| compound | space group | system | theory | remark | result |
|---|---|---|---|---|---|
| ScIrPtZn | F-43m, No. 216 | - | DFT (r2SCAN) | - | mean density of states in a window of roughly ±0.4 eV centred on E<sub>F</sub> 0.336 states/eV per atom |
| (110)-oriented Ti<sub>4</sub>IrAu surface | P4/mmm, No. 123 | 8.6 Å film | r2SCAN+SOC | doubtful: it includes the strain energy of another functional's geometry | surface formation energy 2.12 J/m^2 |
| (11-20)-oriented MgHfAs<sub>2</sub> surface | R3m, No. 160 | 3.8 Å film | hybrid DFT (HSE06) | doubtful: it includes the strain energy of another functional's geometry | surface formation energy 0.70 J/m^2 |
| SrPdZnGe<sub>2</sub> | I-4m2, No. 119 | - | MACE-MPA-0 (machine-learned potential) | - | Hill shear modulus 17.63 GPa; VRH Young's modulus 48.58 GPa; elastic constant C<sub>11</sub> 113.3 GPa; elastic constant C<sub>12</sub> 22.52 GPa; elastic constant C<sub>13</sub> 55.96 GPa; elastic constant C<sub>33</sub> 104.2 GPa |
| Ba<sub>2</sub>Sr<sub>7</sub> | P-31m, No. 162 | neutral H at an interstitial site (H<sub>i</sub>), 27-atom cell | optPBE-vdW | doubtful | total spin moment per cell 0.035 Bohr magnetons; maximum spin magnetic moment on a single atom 0.011 Bohr magnetons |
| (110)-oriented Ir<sub>5</sub>InGa<sub>4</sub> surface | P4/mmm, No. 123 | 6.3 Å film | DFT (r2SCAN) | - | surface formation energy 1.59 J/m^2 |
| Ca<sub>6</sub>AuZn<sub>5</sub> | Cmmm, No. 65 | - | hybrid DFT (HSE06) | - | calculated VBM–CBM gap 0.00 eV |
| PbPdO<sub>2</sub> | Imma, No. 74 | - | DFT (r2SCAN) | - | mean density of states in a window of roughly ±0.4 eV centred on E<sub>F</sub> 0.069 states/eV per atom |